{"compound": "ordered Si0.1Ge0.9", "space_group": "R3m", "method": "hybrid DFT (HSE06)", "cell volume per atom [Å³ per atom]": 22.6}
{"compound": "Sc2N", "space_group": "P6_3mc", "method": "DFT (LDA)", "cell volume per atom [Å³ per atom]": 15.2}
{"compound": "Tl2CdGeS4", "space_group": "I-42m", "method": "TPSSh", "cell volume per atom [Å³ per atom]": 24.8}
{"compound": "BaSrAgBi", "space_group": "F-43m", "system": "(111) biaxial strain, ε = +3%", "method": "DFT-PBEsol", "cell volume per atom [Å³ per atom]": 34.6}